DFT results

Q: What does r2SCAN give for hafnium cobalt boride (HfCo₃B) (space group Pm3̄m)?
A: The formation energy per atom is -0.31 eV per atom.

Task: estimate the PBEsol result for barium strontium mercury phosphide (BaSrHgP₂) (space group Cmc2₁).
Answer: formation energy per atom -0.91 eV per atom

Task: estimate the WC result for hafnium niobium molybdenum carbide (Hf₄NbMoC₆) (space group C2/m) (remark: doubtful: it includes the strain energy of another functional's geometry).
Answer: formation energy per atom -0.79 eV per atom

Task: estimate the PBEsol result for PtPd2NiGe2 (space group P-4m2).
Answer: formation energy per atom -0.50 eV per atom

Task: estimate the TPSS result for tantalum silicide (TaSi) (space group Pnma).
Answer: formation energy per atom -0.45 eV per atom

Task: estimate the HSE06 result for niobium indium oxide (NbInO₂) (space group R3̄m).
Answer: formation energy per atom -1.67 eV per atom

Q: What does LAK give for NbRuRhAl (space group P4mm) (remark: doubtful: it includes the strain energy of another functional's geometry)?
A: The formation energy per atom is -0.68 eV per atom.

Task: estimate the vdW-DF2 result for intermetallic Ti₄AuIn₃ (space group P4/mmm).
Answer: formation energy per atom -0.05 eV per atom

Q: What does PET-OMat-S (machine-learned potential) give for intermetallic HfTiAgCu (space group P4mm)?
A: The formation energy per atom is -0.12 eV per atom.

Task: estimate the PET-OMAD-S (machine-learned potential) result for sodium lithium strontium phosphide (Na₂Li₂SrP₂) (space group R3̄m).
Answer: formation energy per atom -0.69 eV per atom

Task: estimate the r2SCAN result for MoZr2N (space group Immm).
Answer: formation energy per atom -0.72 eV per atom

Q: What does PBEsol+D3 give for AsBiSr₂Zn (space group Cmc2₁) (remark: doubtful: it includes the strain energy of another functional's geometry)?
A: The formation energy per atom is -0.82 eV per atom.

Q: What does r2SCAN+rVV10 give for AsBiPSbSc₄ (space group P2/m) (remark: doubtful: it includes the strain energy of another functional's geometry)?
A: The formation energy per atom is -1.21 eV per atom.

Q: What does r2SCAN+rVV10 give for In₂KPbRbSn (space group Imm2)?
A: The formation energy per atom is -0.31 eV per atom.

Q: What does r2SCAN give for intermetallic Mg₂CoAg (space group P4/mmm) (remark: doubtful: a missing or small moment may come from starting with too little spin, or none)?
A: The formation energy per atom is 0.08 eV per atom.

Task: estimate the HSE06 result for LaNiRuGe2 (space group I-4m2).
Answer: formation energy per atom -0.75 eV per atom

Q: What does r2SCAN+D3(BJ)-ATM give for gold rhodium fluoride (AuRhF₄) (space group Cmmm)?
A: The formation energy per atom is -1.24 eV per atom.

Task: estimate the LDA result for S₅SeSn₇Te (space group R3m).
Answer: formation energy per atom -0.42 eV per atom

Task: estimate the r2SCAN+D4 result for intermetallic Cu₆ZnAl (space group P6̄m2).
Answer: formation energy per atom -0.14 eV per atom

Q: What does PET-MAD-S 1.6 (machine-learned potential) give for InGa4P2Sb3 (space group R3m)?
A: The formation energy per atom is -0.28 eV per atom.

Task: estimate the PBEsol result for C₂Hf₄PZn (space group P6̄m2).
Answer: formation energy per atom -0.86 eV per atom

Task: estimate the WC result for cesium potassium iodide (Cs₃KI₄) (space group Cmmm).
Answer: formation energy per atom -1.68 eV per atom

Task: estimate the LAK result for BeCaHSb (space group P3m1).
Answer: formation energy per atom -0.56 eV per atom

Task: estimate the PBEsol result for palladium platinum silver sulfide (PdPtAgS₃) (space group C2/m).
Answer: formation energy per atom -0.33 eV per atom

Task: estimate the vdW-DF-C09 result for barium magnesium sulfide (Ba₂MgS₃) (space group P3̄m1).
Answer: formation energy per atom -2.16 eV per atom

Task: estimate the LDA result for nickel cobalt silicide (NiCo₂Si₃) (space group P4/mmm).
Answer: formation energy per atom -0.49 eV per atom

Task: estimate the PBEsol result for SnGe3Si (space group Imm2).
Answer: formation energy per atom 0.06 eV per atom

Q: What does r2SCAN give for tin platinum sulfide (SnPtS₄) (space group P2/m)?
A: The formation energy per atom is -0.24 eV per atom.

Task: estimate the HSE06+D3(BJ) result for hafnium zirconium platinum sulfide (HfZrPtS₆) (space group P3m1).
Answer: formation energy per atom -1.42 eV per atom

Task: estimate the PBEsol+D3 result for mercury lead fluoride (HgPbF₆) (space group R3̄).
Answer: formation energy per atom -1.82 eV per atom

Task: estimate the HSE06 result for lead niobium oxide (Pb₂NbO₄) (space group I4/mmm).
Answer: formation energy per atom -1.62 eV per atom

Q: What does LDA give for Ge₂Li₃Rh₆Si (space group Immm)?
A: The formation energy per atom is -0.74 eV per atom.